Simulation summary

Task: estimate the r2SCAN result for K2Pd2Sn [Immm].
Answer: magnetic moment 0.00 Bohr magnetons per atom